| Crystal | Space group | System | Functional | Remark | Result |
|---|---|---|---|---|---|
| NiI3 | R-3 | freestanding sheet, 2 ML | DFT (LDA) | doubtful: the cells may differ in a second way, such as a distortion that only some of them made, so their differences needn't come from the stated change | DOS within ~0.2 eV of EF 0.983 states/eV per atom |
| (0001) Cu3Ni2Mg surface | R-3m | 18.8 Å thick | DFT (LDA) | doubtful | DOS within ~0.2 eV of EF 0.690 states/eV per atom |
| (100) NiMgP surface | P4/nmm | 11.3 Å thick | DFT-PBEsol | - | DOS within ~0.2 eV of EF 0.581 states/eV per atom |
| (110) Au2RhNb2 surface | Immm | 9.3 Å thick | WC | - | DOS within ~0.2 eV of EF 0.857 states/eV per atom |
| ScHf2Zr4 | R-3m | (11-20) surface, 4.8 Å film | DFT-PBEsol | - | DOS within ~0.2 eV of EF 1.321 states/eV per atom |
| Cu8AuNi2 | - | slab model of the (001) surface, thickness ≈ 11 Å, indices referred to the ordered cell, Pt substituted for the outermost Cu | hybrid DFT (HSE06) | - | DOS within ~0.2 eV of EF 0.229 states/eV per atom |
| (110) ZnZr2Y surface | P4mm | 9.3 Å thick | BEEF-vdW | - | DOS within ~0.2 eV of EF 1.415 states/eV per atom |
| (110) CaSr4Ba surface | P4/mmm | 13.3 Å thick | DFT-PBEsol | doubtful: this method may have relaxed the cell to another structure than the given one | DOS within ~0.2 eV of EF 1.341 states/eV per atom |
| (10-10) Zn3Cu2PtHf3 surface | P-62m | 5.9 Å thick | r2SCAN+SOC | - | DOS within ~0.2 eV of EF 1.016 states/eV per atom |
| (0001) Sr7Ba2 surface | P-3m1 | 12.3 Å thick | DFT (r2SCAN) | doubtful | DOS within ~0.2 eV of EF 1.485 states/eV per atom |
| (001) CrSi surface | P4/nmm | 10.3 Å thick | DFT-PBEsol | - | DOS within ~0.2 eV of EF 0.731 states/eV per atom; spin polarization P close to the Fermi level -20.81 %; largest local magnetic moment (spin contribution) 1.975 μB |
| (0001) GaFe6 surface | R-3m | 5.7 Å thick | DFT (r2SCAN) | - | DOS within ~0.2 eV of EF 0.754 states/eV per atom; spin polarization P close to the Fermi level -61.03 %; largest local magnetic moment (spin contribution) 3.216 μB |
| (100) BiSc2O surface | P4/nmm | 10.5 Å thick | r2SCAN+rVV10 | - | DOS within ~0.2 eV of EF 0.561 states/eV per atom |
| (001) MoCuO4-III surface | - | 11.6 Å thick | DFT-PBEsol | not the ground state; doubtful: two programs disagree under PBEsol | DOS within ~0.2 eV of EF 0.260 states/eV per atom; spin polarization P close to the Fermi level -31.54 %; largest local magnetic moment (spin contribution) 0.517 μB |
| YHfN2 | R-3m | (11-20) surface, 9.8 Å film | optB88-vdW | doubtful | DOS within ~0.2 eV of EF 0.442 states/eV per atom |
| Al2Cu2Co3 | R3m | - | N12 | - | DOS within ~0.2 eV of EF 0.856 states/eV per atom; spin polarization P close to the Fermi level -53.27 %; largest local magnetic moment (spin contribution) 1.613 μB |